Crystal & Symmetry & Case & Functional & Remark & Result \\
\hline
amorphous SiOC (9 at.% C, no H, modeled as Si42C10O64) & - & reaction Si-C + H2S → Si-SH + H-C of one molecule with one Si-C bond, single typical site, bond length 1.89 Å, target Si coordination: 2 O and 2 C, leaving C coordination: 4 Si, angles to the bond at C: 82°, 112°, 120° & PBE0-D3(BJ) on r2SCAN+rVV10 geometries & barely checked against measurements; the glass is a bond-switching model; probably about 0.2 eV too low, to judge by coupled cluster on molecules & transition state energy E_TS (referenced to the free gas and pristine glass) 3.27 eV; activation energy relative to the molecule's lowest-energy state next to the bond 3.72 eV \\
a single Pd adatom at a B step (with a triangular microfacet) of Hf(0001) & - & - & transition-state theory on r2SCAN+rVV10 with PBEsol's prefactor & this method missed its lab check on barriers; the slab's magnetism may be an artefact & per-path rate constant for hopping along the foot of the step at 25 °C 2.3e+09 s⁻¹; per-path rate constant for hopping along the foot of the step at 100 °C 8e+09 s⁻¹; per-path rate constant for hopping along the foot of the step at 250 °C 3.3e+10 s⁻¹ \\
gas-phase protolysis SiH(N(CH3)2)3 + HCOOH → Si(N(CH3)2)3(OCHO) + H2 & - & - & ωB97M-V//ωB97X-D3(BJ) & - & molar reaction enthalpy Δ_rH at T = 298 K -108.2 kJ mol⁻¹; Gibbs free energy of the products relative to the reactants at 100 °C and 1 bar -89.6 kJ mol⁻¹; Gibbs free energy of the products relative to the reactants at 200 °C and 1 bar -84.8 kJ mol⁻¹; Gibbs free energy of the products relative to the reactants at 300 °C and 1 bar -80.4 kJ mol⁻¹; Gibbs free energy of the products relative to the reactants at 400 °C and 1 bar -76.3 kJ mol⁻¹ \\
β-gallium oxide & - & Ga_i–Zn_Ga complex, lowest-energy configuration for each charge state & HSE06 hybrid DFT & not checked against measurements & lowest eigenvalue of the elastic dipole tensor in charge state +2, with the Fermi level at the VBM (positive for lattice expansion) 10.4 eV; second-largest principal value of the elastic dipole tensor P_ij at q = +2 with the Fermi level at the valence band edge (positive sign for expansion) 17.3 eV; elastic dipole tensor, max. principal value (q = +2, E_F at VBM, > 0 for expansion) 22.7 eV \\
gaseous Fe(iPr-amd) & - & name: (N,N'-diisopropylacetamidinato)iron & binary-encounter-Bethe (BEB) theory on G0W0 levels//ωB97X-D3(BJ) & not checked against measurements; a ground state's spin is unsure & total electron-impact ionization cross section at 50 eV 29.0 Å²; total electron-impact ionization cross section at 70 eV 30.7 Å²; total electron-impact ionization cross section at 100 eV 30.1 Å²; total electron-impact ionization cross section at 200 eV 24.4 Å²; total electron-impact ionization cross section at 500 eV 14.6 Å²; total electron-impact ionization cross section at 1000 eV 8.95 Å² \\
SnO2 (P42/mnm) with I on 1.04% of the O sites (5.7×10²⁰ cm⁻³) & - & periodic array of neutral dopants, at the undoped r2SCAN lattice, site symmetry m, no spin-orbit coupling & r2SCAN meta-GGA & the same calculation in HSE06 missed its lab check; another form is close in energy, and other methods may prefer it & calculated band gap change of the undoped host at the same electron concentration in a jellium background -0.003 eV; optical gap widening in a charged cell of the undoped host with as many extra electrons and a uniform positive background 1.026 eV; optical effective mass m*_opt of the dopant-free host with as many extra electrons and a uniform neutralizing background 0.344 m0; Drude plasma frequency of the pristine host with the same electron concentration and a uniform compensating background 1.52 eV \\
OsAl & Pm-3m, cubic & unsupported Ø 0.45 nm nanowire with [110] axial orientation, made, longitudinal transport at 300 K, one 5-atom Al3Os2 unit per period & r2SCAN meta-GGA & not checked against measurements; partly reconstructed from the ideal cut; magnetic here, unlike the bulk, perhaps spuriously & ballistic Landauer conductance 0.994 G₀; G_ballistic/A 0.485 ×10¹⁵ S/m²; ballistic conductance per unit area relative to bulk 0.357; conductivity ratio σ/σ_bulk assuming equal, constant relaxation times 0.311; ratio of majority-spin to total ballistic conductance 100 % \\
Ta-for-Sc substitution at the Σ3 (112)[1-10] STGB of L1_2 Al3Sc & - & one impurity atom per 1.64 nm² & RPBE & not checked against measurements & energy of the solute at its most stable segregation site minus that on a substitutional site in bulk Al3Sc -0.65 eV \\
wurtzite aluminum nitride & - & v_N–Zn_Al complex, μ_tot(q = 0) = 0 μB, μ_tot(q = -1) = 1 μB & r2SCAN meta-GGA & - & mass-weighted displacement ΔQ between charge states 0 and -1 1.85 amu^½ Å; largest atom displacement on changing charge state, 0/-1 0.15 angstrom \\
F-43m ZnSe host with iodine incorporated at 3.12% of the selenium lattice positions (6.9×10²⁰ cm⁻³) & - & periodic neutral impurities, r2SCAN lattice of the undoped host, spin-orbit coupling neglected & r2SCAN meta-GGA & the same calculation in HSE06 missed its lab check; the sampled k-points may miss some valleys & Fermi level relative to the valence band maximum 3.024 eV; shift of the absorption edge to higher energy 1.296 eV; electron optical effective mass 0.393 m0; bare free-carrier plasmon energy 1.55 eV \\
zinc-blende silicon carbide & - & B_Si–Al_Si complex, 3C polytype, charge -1, spin 1/2, about Cs symmetry, nucleus: Al with 4 C at 1.96 to 2.12 Å, part of the defect, 2.12 Å from the atom with the most spin & DD-PBE0 on HSE06 geometries & - & ²⁷Al quadrupolar coupling constant 12.2 MHz; Voronoi atomic spin population ρ 0.060 electrons \\
H at the coherent Cu(111)/bilayer h-BN interface & - & lowest-energy interstitial position, area per solute 0.66 nm², commensurate at 1:1 surface cells, twist angle of 0°, in-plane strains of 0.7% and 0.7% in BN & r2SCAN+rVV10 & not checked against measurements; an idealized interface, with no sites tried inside the BN & segregation energy with respect to the interstitial solute in bulk Cu (negative if bound) -0.63 eV \\
OH-covered monoclinic HfO2(-111) (2.3 terminal OH nm⁻², 2.3 bridging OH nm⁻²) & - & band of the Hf-O stretch of O bonded to Hf and Si (one mode per cell) at the reacting site after the step O-H* + SiMe3Cl → O-SiMe3* + HCl, 1.3 nm² surface cell & r2SCAN+rVV10 & such values missed their lab check in r2SCAN+rVV10; the product may have lower forms; less sure, as it couples to atoms that were held & harmonic vibrational wavenumber ν̃ 426 cm^-1; ω_harm (D in place of H) 402 cm^-1 \\
amorphous oxide with a metal composition of In:Ga:Zn = 1:1:2 & - & O atom (neighbours Zn at 2.00 Å (which has 4 O), Zn at 2.02 Å (4 O), Zn at 2.03 Å (4 O), In at 2.17 Å (6 O); 3.62 Å from the defect) at an O vacancy with one H 3.4 Å away (charge -1; as H on metal; the missing O was bonded to 1 Ga and 3 Zn; the metals nearest to the vacant site are Zn at 1.5 Å, Ga at 1.6 Å, Zn at 2.8 Å, Zn at 3.3 Å and Zn at 3.4 Å) & HSE06 ΔSCF on r2SCAN geometries & not checked against measurements; a learned potential made the glass; metals trap two of the electrons, and in HSE06 such forms are almost never as stable as charge +1; without the cell's charged background, about 0.2 eV higher per unit of positive charge & XPS chemical shift ΔE_b of the O 1s level relative to its mean in the defect-free film -0.45 eV \\
clean (100) facet of MgO & - & ordered monolayer of the sulfonic acid C8H18O3S (R-SO3H → RSO3* + H*, R = octyl, H* on a surface anion) & BEEF-vdW on rev-vdW-DF2 geometries & not checked against measurements; a small difference, which magnifies errors & incremental reaction energy per added molecule (3.25 → 3.79 nm⁻², negative if exothermic) 1.3 eV; incremental reaction energy per added molecule (3.79 → 4.55 nm⁻², negative if exothermic) -3.3 eV \\
Mo3Al & Pm-3n, cubic & structure type Cr3Si, shear plane (001), shear direction [010], other σ_ij = 0 & GGA-PBEsol & - & τ_true at shear strain γ = 1.4% 1.56 GPa; τ_true at shear strain γ = 3.5% 3.89 GPa; τ_true at shear strain γ = 7% 7.69 GPa; τ_true at shear strain γ = 10.5% 11.3 GPa; τ_true at shear strain γ = 14% 14.6 GPa; τ_true at shear strain γ = 17.5% 17.5 GPa \\